First-principles data

* TiNb2SiC4 in P3m1, +2.4% uniaxial strain along [11-20], other dimensions held: DFT (r2SCAN) density of states within about 0.2 eV of the Fermi level 0.429 states/eV per atom, energy relative to the unstrained cell 6.488 meV/atom, uniaxial stress, positive in tension 6.532 GPa